methylated a-SiO2 representing SiOCH, with surface densities of 2.8 nm⁻² for Si-CH3 and 1.4 nm⁻² for OH, reaction O-H* + Cu(hfac)2 → O-Cu(hfac)* + Hhfac (Cu(hfac)2 = bis(hexafluoroacetylacetonato)copper), cell footprint 2.90 nm², gas pressure set to 10 Pa by transition-state theory on r2SCAN+rVV10 (remark: this method missed its lab check on sticking probabilities; one patch of a glass that a learned potential made; the slab may have a lower form) -> log10 of the site-normalised net rate (s⁻¹) at 150 °C, parallel reactions not considered -3.5, log10 of the site-normalised net rate (s⁻¹) at 250 °C, parallel reactions not considered -3.3, log10 of the site-normalised net rate (s⁻¹) at 350 °C, parallel reactions not considered -3.1, log10 of the site-normalised net rate (s⁻¹) at 450 °C, parallel reactions not considered -3.0
amorphous HfO2 film surface with an areal OH density of 6.7/nm², reaction [C5H7O2]* + HfCpCl3 → Cl* + [C5H7O2]Hf(C5H5)Cl2* (HfCpCl3 = trichloro(cyclopentadienyl)hafnium) at a full inhibitor layer of acetylacetone (enol) (bound by Hacac + OH* → C5H7O2* + H2O; 3.3 per nm²), less one molecule per cell,, cell footprint 1.19 nm², gas pressure set to 10 Pa by transition-state theory on HSE06-D3(BJ)//r2SCAN+rVV10 (remark: not checked against measurements; a higher saddle may lie on the way; an unconfirmed saddle; in the adsorbed product the ligand only bridges to the surface; one patch of a glass that a learned potential made; the product can fall back, so it assumes a further step that takes 1 s; with estimated vibrations) -> log10 of the site-normalised net rate (s⁻¹) at 150 °C, parallel reactions not considered -7.6, log10 of the site-normalised net rate (s⁻¹) at 250 °C, parallel reactions not considered -8.9, log10 of the site-normalised net rate (s⁻¹) at 350 °C, parallel reactions not considered -9.9
clean copper (111) surface, reaction [C4H9S]* + SiH3(NSi2H6) → NSi2H6* + [C4H9S]SiH3 at a full inhibitor layer of butanethiol (bound by BuSH → C4H9S* + ½ H2; 6.1 per nm²), cell footprint 1.48 nm², gas pressure set to 10 Pa by transition-state theory on r2SCAN+rVV10 (remark: not checked against measurements; a surface atom is drawn up, over an unknown barrier; from a constrained structure, not a true saddle; the final products' energy is unknown; with estimated vibrations) -> log10 of the site-normalised net rate (s⁻¹) at 150 °C, parallel reactions not considered -56.7, log10 of the site-normalised net rate (s⁻¹) at 250 °C, parallel reactions not considered -46.2, log10 of the site-normalised net rate (s⁻¹) at 350 °C, parallel reactions not considered -39.1
clean tungsten (110) surface, reaction [C4H9S]* + TaCl5 → Cl* + [C4H9S]TaCl4 at a full inhibitor layer of butanethiol (bound by BuSH → C4H9S* + ½ H2; 6.1 per nm²), cell footprint 1.48 nm², gas pressure set to 10 Pa by transition-state theory on r2SCAN+rVV10 (remark: not checked against measurements; from a constrained structure, not a true saddle; the final products' energy is unknown; with estimated vibrations) -> log10 of the site-normalised net rate (s⁻¹) at 250 °C, parallel reactions not considered -28.8, log10 of the site-normalised net rate (s⁻¹) at 400 °C, parallel reactions not considered -22.6, log10 of the site-normalised net rate (s⁻¹) at 550 °C, parallel reactions not considered -18.6
amorphous Al2O3 carrying chemisorbed O-Co(CO)2* (from CoCp(CO)2 + O-H*, CpH eliminated), 7.2 OH per nm², reaction Co(CO)2* + H2 → CoH(CO)2* + H* (with that H on an atom that held the fragment), cell footprint 1.11 nm², gas pressure set to 10 Pa by transition-state theory on HSE06-D3(BJ)//r2SCAN+rVV10 (remark: not checked against measurements; one patch of a glass that a learned potential made; the product can fall back, so it assumes a further step that takes 1 s; the slab has a lower form; with estimated vibrations) -> log10 of the site-normalised net rate (s⁻¹) at 150 °C, parallel reactions not considered -16.1, log10 of the site-normalised net rate (s⁻¹) at 250 °C, parallel reactions not considered -15.3, log10 of the site-normalised net rate (s⁻¹) at 350 °C, parallel reactions not considered -14.7, log10 of the site-normalised net rate (s⁻¹) at 450 °C, parallel reactions not considered -14.3
bare TiN(100) surface, reaction [C4H9S]* + ZnEt2 → Et* + [C4H9S]ZnEt (ZnEt2 = diethylzinc) at a full inhibitor layer of butanethiol (bound by BuSH → C4H9S* + ½ H2; 5.6 per nm²), cell footprint 1.78 nm², gas pressure set to 10 Pa by transition-state theory on optB88-vdW//r2SCAN+rVV10 (remark: not checked against measurements; from a constrained structure, not a true saddle; in the adsorbed product the ligand only bridges to the surface; its electronic state is in doubt; other bonds change too; the products lie above the transition state; the reference layer relaxed to a lower form; the top may be a constrained point on the way into the layer; with estimated vibrations) -> log10 of the site-normalised net rate (s⁻¹) at 150 °C, parallel reactions not considered -21.7, log10 of the site-normalised net rate (s⁻¹) at 250 °C, parallel reactions not considered -16.7, log10 of the site-normalised net rate (s⁻¹) at 350 °C, parallel reactions not considered -13.2
β-Si3N4(0001) with 6.0 OH and 6.0 NH per nm², carrying the product of Ru(chd)(CO)3 → Ru(chd)(CO)2* + CO, reaction Ru(chd)(CO)2* + H2 → Ru(chd)(CO)(H2)* + CO, cell footprint 1.50 nm², gas pressure set to 10 Pa by transition-state theory on HSE06-D3(BJ)//r2SCAN+rVV10 (remark: not checked against measurements; the reference surface relaxed to a lower form; the slab has a lower form; with estimated vibrations) -> log10 of the site-normalised net rate (s⁻¹) at 150 °C, parallel reactions not considered -16.0, log10 of the site-normalised net rate (s⁻¹) at 250 °C, parallel reactions not considered -12.3, log10 of the site-normalised net rate (s⁻¹) at 350 °C, parallel reactions not considered -9.8, log10 of the site-normalised net rate (s⁻¹) at 450 °C, parallel reactions not considered -8.0
a-MoO3 with 4.1 OH/nm² (Mo native oxide model), reaction O-H* + Ru(EtCp)2 → O-Ru(EtCp)* + EtCpH (Ru(EtCp)2 = bis(ethylcyclopentadienyl)ruthenium) at a full inhibitor layer of bis(dimethylamino)dimethylsilane (bound by SiMe2(NMe2)2 + H* → SiC4H12N* + C2H7N; 2.0 per nm²), cell footprint 1.46 nm², gas pressure set to 10 Pa by transition-state theory on optB88-vdW//r2SCAN+rVV10 (remark: not checked against measurements; a higher saddle may lie on the way; a spectator ligand has slipped on or left its metal; a structure isn't fully relaxed; no saddle was found; one patch of a glass that a learned potential made; the products lie above the transition state; with estimated vibrations) -> log10 of the site-normalised net rate (s⁻¹) at 150 °C, parallel reactions not considered -16.8, log10 of the site-normalised net rate (s⁻¹) at 250 °C, parallel reactions not considered -13.7, log10 of the site-normalised net rate (s⁻¹) at 350 °C, parallel reactions not considered -11.6
bare cubic TaN(100), distorted, reaction Ru(acac)3 → Ru(acac)2* + acac* (Ru(acac)3 = tris(acetylacetonato)ruthenium), 1.54 nm² cell, gas at 10 Pa by transition-state theory on optB88-vdW//r2SCAN+rVV10 (remark: r2SCAN+rVV10 missed its lab check on sticking probabilities; a structure isn't fully relaxed; crowded by its periodic images; from a constrained structure, not a true saddle; its electronic state is in doubt; the adsorbed molecule has a nearly broken bond; the ideal slab's distortion is peculiar to this cell; with estimated vibrations) -> log10 of the site-normalised net rate (s⁻¹) at 150 °C, parallel reactions not considered 4.1, log10 of the site-normalised net rate (s⁻¹) at 250 °C, parallel reactions not considered 4.1, log10 of the site-normalised net rate (s⁻¹) at 350 °C, parallel reactions not considered 4.0, log10 of the site-normalised net rate (s⁻¹) at 450 °C, parallel reactions not considered 4.0
clean ruthenium (0001) surface, reaction Hf(NMe2)4 → C8H23HfN4* + H* (by C-H scission; Hf(NMe2)4 = tetrakis(dimethylamido)hafnium) at a full inhibitor layer of phenol (bound by phenol → C6H5O* + ½ H2; 2.5 per nm²), less one molecule per cell,, cell footprint 1.57 nm², gas pressure set to 10 Pa by transition-state theory on rev-vdW-DF2//r2SCAN+rVV10 (remark: not checked against measurements; an unconfirmed saddle; assumes that the H is carried off; with estimated vibrations) -> log10 of the site-normalised net rate (s⁻¹) at 150 °C, parallel reactions not considered -1.5, log10 of the site-normalised net rate (s⁻¹) at 250 °C, parallel reactions not considered -2.5, log10 of the site-normalised net rate (s⁻¹) at 350 °C, parallel reactions not considered -3.1
clean cobalt (0001) surface, reaction Ru(tmm)(CO)3 → C7H5O3Ru* + H* (by C-H scission; Ru(tmm)(CO)3 = tricarbonyl(trimethylenemethane)ruthenium) at a full inhibitor layer of butylphosphonic acid (bound by BuPO3H2 → PC4H10O3* + ½ H2; 5.4 per nm²), cell footprint 1.47 nm², gas pressure set to 10 Pa by transition-state theory on optB88-vdW//r2SCAN+rVV10 (remark: not checked against measurements; from a constrained structure, not a true saddle; the final products' energy is unknown; the inhibitors move aside, over an unknown barrier; with estimated vibrations) -> log10 of the site-normalised net rate (s⁻¹) at 150 °C, parallel reactions not considered -91.1, log10 of the site-normalised net rate (s⁻¹) at 250 °C, parallel reactions not considered -74.0, log10 of the site-normalised net rate (s⁻¹) at 350 °C, parallel reactions not considered -62.3
clean molybdenum (110) surface, reaction [C4H9S]* + ZnEt2 → Et* + [C4H9S]ZnEt* (ZnEt2 = diethylzinc) at a full inhibitor layer of butanethiol (bound by BuSH → C4H9S* + ½ H2; 5.9 per nm²), less one molecule per cell,, cell footprint 1.54 nm², gas pressure set to 10 Pa by transition-state theory on optB88-vdW//r2SCAN+rVV10 (remark: not checked against measurements; from a constrained structure, not a true saddle; the product can fall back, so it assumes a further step that takes 1 s; the separated products may be too high; the top may be a constrained point on the way into the layer; with estimated vibrations) -> log10 of the site-normalised net rate (s⁻¹) at 150 °C, parallel reactions not considered -9.5, log10 of the site-normalised net rate (s⁻¹) at 250 °C, parallel reactions not considered -10.3, log10 of the site-normalised net rate (s⁻¹) at 350 °C, parallel reactions not considered -10.8